| crystal | symmetry | system | functional | DOS near EF (about ±0.2 eV) [states/eV per atom] |
|---|---|---|---|---|
| monoclinic AlCu₂Pt (0 1 0) | C2/m | 5.5-Å-thick slab | HSE06 hybrid DFT | 0.352 |